Simulation summary

According to r2SCAN molecular dynamics, the recoil ejection of OH from the surface of rearranged form of amorphous HfO2 with F, then modified (added HF: 0.8 per nm²) (kick along the outward normal to the group OH as a whole, which has 2 O-Hf bonds to the surface and whose O lies 2.52 Å below the highest atom, 1.19 nm² cell at 0 K, one trajectory after a recoil of 11.13 eV) (remark: a learned potential made the glass) has a magnetization integrated over the atomic spheres of the OH at 4.75 fs of 0.00 μB, a magnetization integrated over the atomic spheres of the OH at 9.24 fs of 0.00 μB, a magnetization integrated over the atomic spheres of the OH at 15.04 fs of 0.00 μB, a magnetization integrated over the atomic spheres of the OH at 21.6 fs of 0.00 μB, a magnetization integrated over the atomic spheres of the OH at 29.87 fs of 0.32 μB and a magnetization integrated over the atomic spheres of the OH at 40.35 fs of 0.46 μB.